## GaAs(110), with one OH on each top Ga and one H on each top As, etch step *Ga + *AsH2 + HF(g) → *Ga-F + AsH3(g) (HF turning AsH2 into AsH3; once the site has reacted with 1 HF), periodic surface cell, 1.35 nm² in area
r2SCAN+rVV10 results
remark: the saddle covers only a later part of the step; the surface is metastable, as it has a lower form
transition-state Bader charge of the reacting As atom: 0.41 e
transition-state Bader charge of the reacting F atom: -0.74 e
transition-state Bader charge of the reacting H atom: 0.39 e